DFT results

CeRhAs in #62; r2SCANh; energy of formation -1.35 eV per atom
Ba(N$_{3}$)$_{2}$ in #11, structure relaxed with r2SCAN+D4; r2SCAN; electronic permittivity 2.95
kesterite Cu$_{2}$ZnSnS$_{4}$, single point on the r2SCAN geometry; CAM-B3LYP; calculated least direct gap 3.96 eV
Sr$_{4}$V$_{2}$O$_{4}$(Se$_{2}$O$_{5}$)(SeO$_{3}$)$_{4}$ in #43; PBEsol; energy of formation -1.84 eV per atom